| crystal | symmetry | system | method | remark | result | measured |
|---|---|---|---|---|---|---|
| CaCdAg4S4 | C2/m | - | DFT (PBEsol) | without LO-TO splitting | highest Γ-point phonon frequency 264 cm^-1 | - |
| orthorhombic GeSi$_2$Sn$_3$ | Imm2 | -1.5% biaxial strain in (001), no Poisson relaxation | DFT (r2SCAN) | - | lowest optical-branch frequency at the BZ center (negative for an imaginary mode) 62.20 cm^-1 | - |
| orthorhombic La$_2$S$_2$Se | Immm | - | PET-OMAD-S (machine-learned potential) | without LO-TO splitting | highest Γ-point phonon frequency 233 cm^-1 | - |
| rhombohedral Sb | R-3m | +2.25% shear strain between [1-100] and [0001] | TASK | - | calculated bandgap 0.00 eV | unstrained Sb (amorphous): band gap 0.1 eV |
| orthorhombic Ge$_2$HfLa$_2$Zr | Immm | - | hybrid DFT (HSE06) | - | Debye temperature from elastic wave velocities 186.8 K | - |
| orthorhombic Ag$_5$Pt | Pmmm | - | HSE12s | - | calculated bandgap 0.00 eV | - |
| monoclinic B$_4$N$_3$P | Pm | - | hybrid DFT (HSE06) | - | calculated E$_g$^dir 2.509 eV; hole effective mass m$_h$* harmonically averaged over directions 0.302 m_e | - |
| Cs2AgAs | Cmcm | biaxial ε∥ = +3%, (001) plane | DFT (PBEsol) | doubtful | mean clamped-ion dielectric constant 7.342; directionally averaged long-wavelength refractive index 2.710 | - |